TASK run on V_O–2H complex near the interface of a-HfO₂ on a-Al₂O₃, 0.1 Å into the amorphous Al2O3 from interface 1 (remark: one site in one model; a nearby site is lower; a lower state of another sort isn't counted; the same calculation in HSE06 missed its lab check) finished: +2/0 CTL referenced to the VBM of amorphous HfO₂ = 2.93 eV
DFT (r2SCAN) run on an O vacancy near the interface of amorphous HfO2 on amorphous SiO2 (model 2), 1.0 Å into the amorphous HfO2 from interface 1 (remark: one site in one model; the same calculation in HSE06 missed its lab check) finished: +1/0 CTL referenced to the VBM of amorphous HfO₂ = 3.11 eV
hybrid DFT (HSE06) run on N on O's site near the interface of amorphous HfO2 on amorphous InGaZn4O7, 4.0 Å into the amorphous InGaZn4O7 from interface 2, at a site bonded to 1 Ga + 2 Zn (remark: one site in one model; the glass itself may hold the carrier; not converged with the cell's size; this method missed its lab check) finished: 0/-1 CTL referenced to the VBM of amorphous HfO₂ = 2.13 eV, thermodynamic transition level (0/-1), energy below the conduction band minimum of amorphous HfO₂ = 3.43 eV